| Crystal | Space group | Functional | Conduction-band effective mass parallel to the ab plane [m0] | Electron effective mass along [001] [m0] |
|---|---|---|---|---|
| MoCdTlF6 | P-31c | r2SCAN+U | 0.69 | 0.77 |
| Eu4OBr6 | P6_3mc | r2SCAN+rVV10 | 0.33 | 0.32 |